Task: estimate the PBEsol result for LuSi$_2$NbO$_8$ (I-4m2, tetragonal) (remark: doubtful: it includes the strain energy of another functional's geometry).
Answer: heat of formation -3.0 eV/atom

Task: estimate the LAK result for BaSr$_2$Hf$_3$O$_9$ (P-3m1, trigonal) (remark: doubtful: it includes the strain energy of another functional's geometry).
Answer: heat of formation -3.7 eV/atom